| crystal | symmetry | case | theory | remark | result |
|---|---|---|---|---|---|
| monoclinic HfO2 | - | nearest-neighbor Va_{O}–Mg_{Hf} pair, charge +1, spin 1/2, on the O site with 3 Hf at a mean 2.08 Å, about C1 symmetry, nucleus: Hf with 7 O at 2.02 to 2.24 Å, 2.18 Å from the atom with the most spin | PBEsol on HSE06 geometries | this charge is never the stable one; the isotropic part lacks core polarization | isotropic ¹⁷⁷Hf hyperfine coupling a -13.2 MHz; axial ¹⁷⁷Hf hyperfine coupling b (A∥ = a + 2b) -0.33 MHz |
| bare tungsten(110) | - | HfCl4 adsorbed on a full inhibitor layer of methanesulfonic acid (bound by MeSO3H → CH3SO3* + ½ H2; 6.1 per nm²), 1.48 nm² supercell | transition-state theory on optB88-vdW//r2SCAN+rVV10 | not checked against measurements; with estimated vibrations | Arrhenius activation energy of molecular desorption (250 °C) 1.07 eV; log10 of the rate constant of molecular desorption in s⁻¹ (150 °C) 5.5; log10 of the rate constant of molecular desorption in s⁻¹ (250 °C) 8.0; log10 of the rate constant of molecular desorption in s⁻¹ (350 °C) 9.6 |
| interstitial H in amorphous In-Ga-Zn-O with an In:Ga:Zn atomic ratio of 1:1:4 | - | charge -1, with H bonded to Zn at 1.81 Å, Ga at 1.85 Å, Zn at 2.22 Å, and 2.44 Å from the nearest O | r²SCAN | a learned potential made the glass; this method's wavenumbers just missed their lab check | highest harmonic wavenumber of H 1163 cm-1; Bader charge of H -0.50 e |
| bare Co(0001) | - | reaction [C2H5O]* + Hf(NMe2)4 → NMe2* + [C2H5O]Hf(NMe2)3 (Hf(NMe2)4 = tetrakis(dimethylamido)hafnium) at a full inhibitor layer of ethanol (bound by EtOH → C2H5O* + ½ H2; 5.4 per nm²), less one molecule per cell,, 1.47 nm² cell | rev-vdW-DF2//r2SCAN+rVV10 | not checked against measurements; the reference layer relaxed to a lower form | reaction energy (from the separated reactants to the separated products) -0.17 eV |
| germanium replacing one aluminum atom in the outermost layer of the (110) surface of NiAl terminated by aluminum and nickel | - | - | rev-vdW-DF2 | - | height of Ge above the clean surface's top atoms 0.12 Å; displacement of Ge from the lattice site 0.12 Å; distance from Ge to the nearest Ni 2.47 Å; distance from Ge to the nearest Al 2.90 Å; Bader charge of Ge -0.06 e; largest displacement of a host atom 0.05 Å |
| amorphous phase of In-Ga-Zn-O with 2:1:2 cation stoichiometry | - | Zn atom (neighbours O at 1.91, 2.04 and 2.04 Å; H at 1.71 Å; nearest metal Zn at 2.78 Å; 1.71 Å from the defect) at an O vacancy holding two H (charge +2; as one H on metal and a hydroxyl; the missing O was bonded to 1 In, 1 Ga and 2 Zn; nearest metals Zn at 1.8 Å, Zn at 2.0 Å, Ga at 2.2 Å, In at 2.9 Å and Zn at 3.3 Å) | r2SCAN ΔSCF | not checked against measurements; a learned potential made the glass; without the cell's charged background, about 0.2 eV higher per unit of positive charge | core-level Zn 2p binding-energy shift (relative to its element's mean in the defect-free film) 0.50 eV |
| Pt2Si | I4/mmm, No. 139 | paired Pt and Si vacancies | RPBE | the same calculation in r2SCAN missed its lab check on diffusion in compounds | migration barrier (in the basal plane) 0.95 eV; activation energy of diffusion, formation plus migration (in the basal plane, stoichiometric crystal at 300 °C) 3.01 eV; migration barrier counted from the lowest metastable state on its path (in the basal plane) 0.78 eV |
| bare copper(111) | - | reaction Ru(tmm)(CO)3 → Ru(tmm)(CO)2* + CO* (Ru(tmm)(CO)3 = tricarbonyl(trimethylenemethane)ruthenium) at a full inhibitor layer of acetylacetone (enol) (bound by Hacac → C5H7O2* + ½ H2; 2.7 per nm²), less one molecule per cell,, cell footprint 1.48 nm², gas pressure set to 10 Pa | transition-state theory on optB88-vdW//r2SCAN+rVV10 | not checked against measurements; an unconfirmed saddle; the inhibitors move aside, over an unknown barrier; the product can fall back, so it assumes a further step that takes 1 s; with estimated vibrations | log10 of the net rate per site in s⁻¹, ignoring competing reactions (150 °C) -0.9; log10 of the net rate per site in s⁻¹, ignoring competing reactions (250 °C) -3.2; log10 of the net rate per site in s⁻¹, ignoring competing reactions (350 °C) -4.8 |
| substitutional fluorine impurity (F_O) in amorphous Ga2O3 | - | fluorine incorporated as fluoride, binding three gallium atoms at 1.97, 1.99 and 2.18 Å, defect charge +1 | r²SCAN | a learned potential made the glass | highest harmonic wavenumber of the defect's atoms, with the host held 413 cm-1; Bader charge of that F -0.79 e |
| wurtzite ZnO | P63mc | Ga on Zn's site next to a vacancy of Zn, charge 0, spin 1/2, about C1 symmetry, nucleus: Ga with 4 O at 1.80 to 1.90 Å, part of the defect, 4.77 Å from the atom with the most spin | DD-PBE0 on HSE06 geometries | the isotropic part lacks core polarization | isotropic ⁶⁹Ga hyperfine coupling a -0.76 MHz; axial ⁶⁹Ga hyperfine coupling b (A∥ = a + 2b) 0.15 MHz |
| amorphous InGaZnO4 | - | O atom (bonded to 1 In, 1 Ga and 1 Zn; 3.56 Å from the defect) at interstitial H (charge +1; as a hydroxyl; nearest metals Zn at 2.5 Å, Zn at 2.5 Å, In at 2.6 Å, In at 2.8 Å and In at 3.1 Å) | LAK on r2SCAN geometries | such values missed their lab check; a learned potential made the glass; includes a lasting rearrangement of the glass | quadrupole coupling C_Q of ¹⁷O 4.69 MHz |
| GaN | - | Va_{Ga} center, charge -2, spin 1/2, about Cs symmetry, nucleus: N with 3 Ga at 1.92 to 1.93 Å, with the most spin | HSE06 | - | isotropic ¹⁴N hyperfine coupling a 38.2 MHz; axial ¹⁴N hyperfine coupling b (A∥ = a + 2b) 38.7 MHz; quadrupole coupling eQVzz/h of ¹⁴N 4.13 MHz; field-gradient asymmetry η 0.04; net spin on the atom (in its Voronoi cell) 0.851 electrons; net s spin on the atom (in its PAW sphere) 0.024 electrons |
| isolated neutral O–Fe diatomic system | - | lowest electronic state identified | scalar-relativistic r2SCAN | - | highest occupied orbital energy (0.4 Å apart) -5.79 eV; highest occupied orbital energy (0.45 Å apart) -4.29 eV; highest occupied orbital energy (0.5 Å apart) -3.78 eV; highest occupied orbital energy (0.6 Å apart) -3.65 eV; highest occupied orbital energy (0.7 Å apart) -3.53 eV; highest occupied orbital energy (0.8 Å apart) -3.43 eV |
| bixbyite In2O3 | - | Va_{In} center, charge +2, spin 3/2, on the In site with 6 O at a mean 2.19 Å, about C2 symmetry, nucleus: In with 5 O at 2.10 to 2.19 Å, 4.57 Å from the atom with the most spin, mean of 2 alike | HSE06 | a lower, rearranged state exists; the state is in doubt; the ground state is unsure; the isotropic part lacks core polarization | principal ¹¹⁵In hyperfine value (smallest in size) -9.25 MHz; principal ¹¹⁵In hyperfine value (middle in size) -9.91 MHz; principal ¹¹⁵In hyperfine value (largest in size) -10.2 MHz |
| porous organosilicate glass (SiCOH) with two methyl groups to three Si (modelled as Si27C18O45H54) | - | one Ar atom, at one cell's bottleneck, centred 3.16 Å from the nearest atom of the undisturbed glass, closest contact Ar to H 3.19 Å | r2SCAN+rVV10 | not checked against measurements; the glass is a bond-switching model; the top is approximate, as no saddle converged | barrier to permeation (highest point of the easiest path through the glass, relative to the free gas) -0.10 eV; barrier to diffusion (highest point of the easiest path through the glass, relative to the lowest site) 0.08 eV; zero-point correction to the barrier to permeation 0.00 eV |
| beta-Si3N4 | P63/m | vacancy of N next to a vacancy of Si, on the N site with 3 Si neighbours at a mean 1.73 Å, net spin 0 μB at charge -1 and 1 μB at charge -2, in a metastable form at charge -1 | r²SCAN | a lower electronic state was found; one charge is never the lowest (negative U); such values missed their lab check | relaxation energy (charge -1, from the geometry of charge -2) 0.30 eV; Huang Rhys factor (charge -1, from the geometry of charge -2) 3.2; effective phonon energy (charge -1, along the -1/-2 configuration coordinate) 59 meV; relaxation energy (charge -2, from the geometry of charge -1) 0.30 eV; Huang Rhys factor (charge -2, from the geometry of charge -1) 3.2; effective phonon energy (charge -2, along the -1/-2 configuration coordinate) 62 meV |